| Crystal | Symmetry | Theory | Remark | Formation energy referenced to the P-43m phases of Ag3InTiSe4 and Cu3InTiSe4 [meV per atom] |
|---|---|---|---|---|
| AgCu2InSe4Ti | No. 111 | SCAN | doubtful: the cell and its end members may not have kept one structure | -24.63 |